According to r2SCAN, polar orthorhombic (Pca21) HfO2 with Ce on 18.8% of the cation sites (stress-free, one quasi-random Hf26Ce6O64 cell) (remark: not checked against measurements) has an isotropic aggregate bulk modulus, (KV + KR)/2 of 211 GPa and a Hill-averaged shear modulus of 99 GPa.